First-principles data

r2SCAN+rVV10 run on Cd2TeSe (P-4m2), (112) surface finished: IP = 5.7 eV
r2SCAN+rVV10 run on Ag2CO3 (P21/m), (10-1) surface finished: IP = 5.0 eV
r²SCAN run on LuRbO₂(101̄4) slab (R3̄m, #166) finished: IP = 3.5 eV
r²SCAN run on MgLu₂S₄(121) slab (Pnma, #62) finished: IP = 6.2 eV
r²SCAN run on SnGa₂Te(112) slab (P4̄m2, #115) finished: IP = 4.7 eV
r2SCAN+rVV10 run on Zr₇Ba₂O₁₆(112̄3) slab (R3̄, #148) finished: IP = 6.3 eV
r2SCAN+rVV10 run on K3Cu3P2 (R-3m), (0001) surface finished: IP = 2.0 eV
r2SCAN+rVV10 run on Zn2SnO4 (P4122), (100) surface finished: IP = 6.4 eV; vs measured: Zn2SnO4 (Fd-3m): ionisation energy 7.94 eV